Calculated properties

clean (110)-oriented tungsten surface, one impact of a neutral 5 eV H atom, normal impact on a slab at 0 K, aimed 0.1 Å away from the topmost W, with a top W atom 0.10 Å off the incident axis and another W, 2.1 Å deep, 1.48 Å off it, signed depth from the topmost host atom, negative outward by r²SCAN molecular dynamics (remark: one trajectory, not a mean; leaves out the loss to the electrons, which may be larger) => distance from the projectile to its nearest atom (at 10.5 fs) 2.52 Å
clean (111)-oriented platinum surface, one impact of a neutral 6.8 eV Xe atom, impact at 45° to the surface normal on a slab at 0 K, incoming line at perpendicular distances of 1.84 and 1.91 Å from two uppermost Pt atoms, depth positive below the highest host atom and negative above by r²SCAN molecular dynamics (remark: one trajectory, not a mean) => distance from the projectile to its nearest atom (at 113 fs) 2.29 Å, distance from the projectile to its nearest atom (at 134.2 fs) 2.49 Å, distance from the projectile to its nearest atom (at 189.1 fs) 2.58 Å, distance from the projectile to its nearest atom (at 242.4 fs) 3.35 Å, distance from the projectile to its nearest atom (at 295.2 fs) 3.93 Å, distance from the projectile to its nearest atom (at 348.2 fs) 4.52 Å
bare monoclinic HfO2(-111), one impact of a neutral 25 eV Ne atom, incident along the normal, aimed at a point 0.1 Å from the highest Hf atom, on a line that passes 1.69 Å from O at the top and 0.10 Å from Hf 0.9 Å below the top, slab at 0 K, depths below the host's highest atom, negative above it by r²SCAN molecular dynamics (remark: one trajectory, not a mean) => distance from the projectile to its nearest atom (at 0.8 fs) 3.46 Å, distance from the projectile to its nearest atom (at 5 fs) 2.91 Å, distance from the projectile to its nearest atom (at 9.2 fs) 2.41 Å, distance from the projectile to its nearest atom (at 13.5 fs) 1.97 Å, distance from the projectile to its nearest atom (at 19.2 fs) 1.32 Å, distance from the projectile to its nearest atom (at 20 fs) 1.31 Å
Si(100)-(2×1), with one F on each dimer atom, one impact of a neutral 35 eV Ar atom, incident along the normal, aimed at a point 0.1 Å from the highest Si atom, on a line that passes 0.59 Å from F 1.5 Å above the top and 0.10 Å from Si at the top, slab at 0 K, depths below the host's highest atom, negative above it by r²SCAN molecular dynamics (remark: one trajectory, not a mean) => distance from the projectile to its nearest atom (at 33.1 fs) 2.15 Å, distance from the projectile to its nearest atom (at 45.2 fs) 2.07 Å, distance from the projectile to its nearest atom (at 70.8 fs) 2.47 Å, distance from the projectile to its nearest atom (at 111.2 fs) 2.94 Å, distance from the projectile to its nearest atom (at 186.1 fs) 2.96 Å, distance from the projectile to its nearest atom (at 216.1 fs) 3.36 Å